{"formula": "Ruddlesden-Popper-type Ca₄Sn₃O₁₀", "case": "stress σ = 0", "xc": "r2SCAN+rVV10", "remark": "not checked against measurements; the Ruddlesden-Popper cell can't hold tilts that may lower it", "energy relative to 3 perovskite CaSnO3 + 1 rock-salt CaO [meV per formula unit]": 219.9}